Simulation summary

crystal, symmetry, case, theory, surface energy per unit area [J m-2]
SrMgGe, Pnma, "(001) surface, 4.2 Å film", DFT-r2SCAN, 0.64